polar orthorhombic (space group No. 29) HfO2 co-substituted with Al (6.25% of cation sites) and Y (6.25% of cation sites) plus compensating O-site vacancies (3.12% of O sites), 0 GPa, one Hf28Al2Y2O62 quasirandom supercell, spatially uniform +P to −P switching, cross-plane oxygen motion through Pbcm by r2SCAN+rVV10 (remark: this method missed its lab check; the polar phase is strongly distorted; real films switch at far lower fields) -> ideal coercive field from the steepest point of the switching energy profile, forward 16.0 MV/cm, intrinsic coercive field from the maximum slope of the switching path, backward 13.9 MV/cm
gas-phase reaction Se(OEt)2 → SeH(OEt) + MeCHO by CCSD(T)//PBE0-D3(BJ) (remark: not checked against measurements) -> one-step enthalpy of the transition state relative to the reactants at 298 K 185.4 kJ mol⁻¹
interstitially incorporated Na in amorphous Nb2O5, total charge +1, sample mean over the set of cells by PBEsol on r2SCAN geometries (remark: not checked against measurements; a learned potential made the glass) -> Em for migration 10 Å away from the lowest-energy site 1.22 eV
non-crystalline HfO2 with 6.7 surface OH groups per square nanometer, C6H6 adsorbed, lateral cell area 1.19 nm², under 10 Pa of gas by transition-state theory on rev-vdW-DF2//r2SCAN+rVV10 (remark: not checked against measurements; one patch of a glass that a learned potential made) -> log10 of the equilibrium fractional coverage of the molecular (non-dissociated) precursor state at 250 °C, ignoring its reactions -6.1
aqueous half-reaction [SnF3(OH)3]²⁻ + 2 H⁺ + 2 e⁻ ⇌ [SnF3(OH)]²⁻ + 2 H2O by PBE0-D3(BJ)/SMD//B3LYP-D4 with no outer waters (remark: the same calculation in ωB97M-V/SMD missed its lab check; the method's mean absolute error on like measurements is 0.38 V) -> standard redox potential (vs. SHE) -0.01 V
single Ir atom on suspended 1H-MoS2 monolayer with a nearest opposite-face pair of S vacancies at 2% biaxial tension by RPBE on r2SCAN+rVV10 geometries (remark: not checked against measurements; leaving the opening costs more) -> out-of-plane migration barrier through the layer from the landing site 1.05 eV
hydrogenated amorphous silicon carbide (SiC:H) with 42% H (modelled as Si40C44H60), one NO molecule, at one cell's lowest site, centred 2.39 Å from the nearest atom of the undisturbed glass, closest contact O to H 2.42 Å by r2SCAN+rVV10 (remark: not checked against measurements; the glass is a bond-switching model; the search can miss sites where the gas takes an electron or reacts) -> ΔE_sol (free gas → dissolved state, negative if exothermic) -0.23 eV, E_sol(with ZPE) − E_sol(without ZPE) 0.03 eV
amorphous Al2O3 with 7.2 OH per nm², inhibitor layer of octylphosphonic acid (bound by OctPO3H2 → OctPO3H2*), 1.11 nm² cell, 0.9 molecules per nm² by r2SCAN+rVV10 (remark: one patch of a glass that a learned potential made; some protons have moved; the slab has a lower form) -> average length of the O–Al bonds anchoring the molecules to the surface 1.80 angstrom, mean qB of the largest adsorbed fragment of each molecule -0.85 e, change in cell dipole moment relative to the uninhibited surface, positive with the positive end outward 0.09 e Å
CH3C(CH2)OH adsorbed at the Ru/Si-terminated (110) face of CsCl-type RuSi by RPBE//rev-vdW-DF2 (remark: the same calculation in rev-vdW-DF2 missed its lab check) -> adsorption energy E_ads (negative = bound) 0.00 eV, formation energy taking CH4(g), H2O(g) and H2(g) as reference states 3.72 eV
gas-phase dissociative ionization e⁻ + ZnH(NEtMe) → Zn(NEtMe) + H⁺ + 2 e⁻ by PBE0-D3(BJ)//ωB97X-D3(BJ) (remark: not checked against measurements) -> Eth (thermochemical, 0 K) 17.00 eV
non-crystalline SiO2 with 4.1 surface OH groups per square nanometer, reaction O-[C3H9Si]* + Ir(acac)3 → O-Ir(acac)2* + [C3H9Si]acac (Ir(acac)3 = tris(acetylacetonato)iridium) at a full inhibitor layer of (dimethylamino)trimethylsilane (bound by SiMe3(NMe2) + H* → SiC3H9* + C2H7N; 2.8 per nm²), lateral cell area 1.45 nm², under 10 Pa of gas by transition-state theory on rev-vdW-DF2//r2SCAN+rVV10 (remark: not checked against measurements; crowded by its periodic images; from a constrained structure, not a true saddle; one patch of a glass that a learned potential made; the slab has a lower form; with estimated vibrations) -> log10 of the forward rate constant from the adsorbed state (s⁻¹) at 250 °C -39.9
breakup of the free negative ion HO2⁻ into O2⁻ and H fragments, parent molecule: hydroperoxyl radical by ωB97M-V//ωB97X-D3(BJ) (remark: not checked against measurements) -> E_diss at 0 K 2.57 eV
the reaction AlBrI2* → AlI2* + Br* on Al-terminated Al3Ti(110) by optB88-vdW//rev-vdW-DF2 (remark: this method puts whole depositions too far uphill) -> reaction energy with each species adsorbed separately 0.04 eV
clean Si(001)-(2×1) surface, reaction SiH3Cl(g) → SiH2Cl* + H* (dissociative adsorption) at the two atoms of one dimer (bare Ge and bare Ge), 2.36 nm² supercell by rev-vdW-DF2//r2SCAN+rVV10 (remark: not checked against measurements) -> precursor-state adsorption energy before reaction (negative = bound) -0.43 eV, energy change on going from the separated reactants to the product -1.41 eV
reaction 2 NiCp2(g) + SiCl4(g) + 4 H2(g) → Ni2Si(s) + 4 CpH(g) + 4 HCl(g) by optB88-vdW//rev-vdW-DF2 (remark: this method missed its lab check, putting depositions too far uphill) -> ΔE_elec of reaction -0.17 eV, free energy of reaction, ΔGr, at 200 °C and a partial pressure of 1 bar for each gas -0.94 eV, free energy of reaction, ΔGr, at 300 °C and a partial pressure of 1 bar for each gas -1.17 eV, free energy of reaction, ΔGr, at 400 °C and a partial pressure of 1 bar for each gas -1.37 eV
the aqueous cleavage of the Si-N bond of Si(NH2)2-NH in the ring Si(NH2)2NH(SiH2NH)2 (a cluster model of silicon nitride) by HF2⁻, 3 further explicit waters, etchant at 1 mol/L, associative path by r2SCAN-D4/SMD//B3LYP-D4 (remark: this method missed its lab check; ωB97M-V's Si-N barriers are far below those from measured etch rates) -> ΔG‡ at 25 °C (maximum rise in G from the reactants or any prior minimum) 35.5 kJ mol⁻¹, log10(k_Eyring/s⁻¹) per bond at 25 °C with 1 mol/L etchant 6.6
InP, nearest-neighbor H_i–V_P pair, minimum-energy configuration at every charge state by HSE -> relaxation volume ΔV_rel of the 0 charge state -14.5 Å³, minimum dE_f/dε over defect orientations for biaxial tensile strain in the (001) plane, charge state 0 -9 meV/%, upper bound over defect orientations of the formation energy change per unit tensile biaxial strain in the (001) plane, defect charge 0 193 meV/%, strain derivative of the defect formation energy for uniaxial stress along [110] (tensile strain positive), charge state 0, minimum over defect orientations -5 meV/%, rate of change of the formation energy with uniaxial-stress tensile strain along [110], q = 0, highest value over orientations 109 meV/%
the reaction cyclo[C(CH2CH3)CH2CH2CH2CH2]* → cyclo[C(CH2CH3)CH2CH2CH2CH]* + H* on Rh(111) by r2SCAN+rVV10//rev-vdW-DF2 (remark: not checked against measurements; the slab's lower magnetic state isn't used) -> reaction energy with each species adsorbed separately -0.66 eV
amorphous phase of Si4O5N2, reaction Si-O + HF → Si-F + H-O of one molecule with one Si-O bond, site selected as typical, Si–O distance 1.62 Å, first shell of 4 O for the attacked Si and 2 Si for the leaving O, Si–O–Si = 131° by rev-vdW-DF2 on r2SCAN+rVV10 geometries (remark: barely checked against measurements; a learned potential made the glass; probably about 0.2 eV too low, to judge by coupled cluster on molecules) -> energy of the activated complex relative to the free gas and the bare glass 0.97 eV, barrier height from the molecule's lowest-energy configuration adjacent to the bond 1.42 eV
gas-phase reaction InCl2(NEt2) → InHCl2 + EtN=CHMe by ωB97M-V//PBE0-D3(BJ) in PySCF (remark: not checked against measurements) -> molar enthalpy of reaction, Δ_rH_m, at 298 K 73.2 kJ mol⁻¹
gas-phase DEA reaction ScCl2Br + e⁻ → ScClBr⁻ + Cl by B2GP-PLYP-D3(BJ)//ωB97X-D3(BJ) (remark: not checked against measurements; spin-contaminated) -> Eth (thermochemical, 0 K) 3.68 eV
wurtzite AlN with Li on 12.5% of the cation sites and P on 12.5% of the cation sites, stress-free, one quasi-random Al36Li6P6N48 cell, single domain by HSE (remark: not checked against measurements) -> piezoelectric constant e33 1.51 C/m2, piezoelectric constant e31 -0.60 C/m2, piezoelectric constant e15 -0.34 C/m2, piezoelectric modulus e31,f of a laterally clamped film -1.17 C/m2
atomic Br adsorbed on bare NiSi(010), in the setting Pnma, whose b is the shortest axis, coverage 0.89 per nm² by r2SCAN+rVV10 (remark: not checked against measurements; the thin slab distorts; the surface is metastable, as it has a lower form) -> adsorption energy (negative if bound) -3.41 eV, Ead referenced to 0.5 Br2 -2.24 eV
gas-phase dissociative electron attachment e⁻ + Ni(EtCp)2 → Ni(EtCp)⁻ + EtCp by PBE0-D3(BJ)//ωB97X-D3(BJ) (remark: not checked against measurements; a ground state's spin is unsure) -> Eth (thermochemical, 0 K) 2.79 eV